Calculated properties

Within B3LYP-D4/C-PCM, the fourth transition state in the aqueous cleavage of the Ge-Sn bond of GeF3-SnH3 (a cluster model of GeSn) by OH⁻ (3 further explicit waters, etchant at 1 mol/L, associative path; at this point: H transfer) is found to have a Ge-Sn distance (bond to the leaving group) of 4.464 Å and a magnitude of the imaginary frequency of 1317 cm-1. the intermediate formed during Ge–Sn scission of the GeSn model cluster GeH₃-SnH₃ by aqueous HF (3 further explicit waters, etchant at 1 mol/L, direct path with no adduct; at this point: with the bond broken and a new group on the center) was studied in B3LYP-D4/C-PCM, where its Ge-Sn distance (bond to the leaving group) equals 3.628 Å, its Ge-F distance (new bond) equals 2.016 Å and its angle between the new bond and the bond to the leaving group equals 170 degrees. the intermediate in the aqueous oxidation of the Ge-Sn bond of Ge(OH)3-SnH3 (a cluster model of GeSn) by H2O2 (3 further explicit waters, etchant at 1 mol/L, multistep oxidation; at this point: adduct) was studied in B3LYP-D4/C-PCM, where its Ge-Sn distance (bond to the leaving group) equals 2.629 Å.